DFT results

Q: What does r2SCAN+rVV10 give for a Si atom (in Cl3Si; bonded to 3 Cl, and to N of the surface) of reacted SiCl4 (split into Cl3Si (on Ga and N) and Cl (on Ga)) on bare (10-10) face of GaN (adsorbate coverage of 1.01 per nm²) (remark: other products may be lower)?
A: The shortest bond length Si-Cl is 2.02 Å, the longest bond length Si-Cl is 2.15 Å, the bond length Si-N (to the surface) is 1.72 Å and the height above the adsorbate-free surface's top heavy atom is 1.9 Å.